Calculated properties

Si(100)-(2×1) slab fully H-capped at the dimers, one H per dimer atom, etch step (*Ge)(*Si)(*SiH)SiH + H(g) → (*Ge)(*Si)SiH2 + *SiH• (H• breaking the Si-Si dimer bond; Ge in place of one of the site's Si neighbours), 1.18 nm² slab cell by r²SCAN+rVV10 -> length of the new Si-H bond in the product 1.49 Å